{"compound": "NiAs-type CoSb", "space_group": "P63/mmc", "method": "DFT (r2SCAN)", "density of electronic states g(E) within roughly 0.4 eV on either side of the Fermi level [states/eV per atom]": 0.670}
{"compound": "Ba5SrLa2In8", "space_group": "I4/mmm", "method": "DFT (r2SCAN)", "remark": "doubtful: the cell and its end members may not have kept one structure", "mixing enthalpy with respect to P4/mmm Sr3LaIn4 and P4/mmm Ba3LaIn4 [meV atom⁻¹]": -3.908}
{"compound": "La5AlSe8", "space_group": "I-4", "system": "selenium-site phosphorus (P_{Se}) (site 1 of 2), 1 in 16", "method": "DFT-PBEsol", "lattice constant a [angstrom]": 8.924, "c-axis length [angstrom]": 8.943, "average nearest-neighbor distance at the 9-coordinate dopant site [angstrom]": 3.099, "lattice volume change on a per-atom basis [%]": -0.595}
{"compound": "Ca2MnNi3As4", "space_group": "C222", "system": "arsenic-site phosphorus (P_{As}) (site 1 of 3), 1 in 12", "method": "DFT-PBEsol", "density of electronic states g(E) within roughly 0.4 eV on either side of the Fermi level [states/eV per atom]": 0.507, "degree of spin polarisation around EF [%]": 3.32, "total spin magnetic moment of the cell [μB]": 10.26, "maximum spin magnetic moment on a single atom [μB]": 3.188}
{"compound": "Rb2GeBr2I2", "space_group": "I4/mmm", "system": "(001)-oriented surface, 9.1 Å film", "method": "DFT-PBEsol", "ionization potential [eV]": 4.55}
{"compound": "AuCuInSn3", "space_group": "P3m1", "method": "DFT (r2SCAN)", "density of electronic states g(E) within roughly 0.4 eV on either side of the Fermi level [states/eV per atom]": 0.362}
{"compound": "NaAuO2", "space_group": "Cmcm", "system": "gold-site nickel (Ni_{Au}), 1 in 8", "method": "DFT (r2SCAN)", "substitution energy E_sub [eV]": -1.68}
{"compound": "Pd13Sn2", "space_group": "P-1", "system": "(010)-oriented surface, 11.9 Å film", "method": "HSEsol", "vacuum work function [eV]": 4.88}